Calculated properties

crystal; space group; theory; calculated smallest valence-to-conduction band gap at the same k-point [eV]
trigonal SrAg2Se2; #164; mBJ; 1.663